{"formula": "the reaction Ta(NH2)I4* + H* → Ta(NH2)I3* + HI* on N-terminated ε-TaN(10-11)", "xc": "rev-vdW-DF2", "remark": "this method missed its lab check; the barrier may be far too high, as the path may not begin at the reactant's lowest pose; no saddle, and the path may rise further", "energy of the proposed path's top above the separately adsorbed reactants [eV]": 2.28}
{"formula": "reaction ScCp2Cl* + Si* → ScCp2* + SiCl* on Sc/Si-terminated ScSi(010) (axes c < a < b)", "xc": "RPBE//rev-vdW-DF2", "remark": "no saddle, and the path may rise further", "energy of the proposed path's top above the separately adsorbed reactants [eV]": 2.49}
{"formula": "the reaction H2O* + I* → HI* + OH* on Al-terminated NiAl(100)", "xc": "r²SCAN+rVV10//rev-vdW-DF2", "remark": "the same calculation in rev-vdW-DF2 missed its lab check; a lower minimum lies just before the saddle; no saddle was found on the path", "energy of the proposed path's top above the separately adsorbed reactants [eV]": 1.07}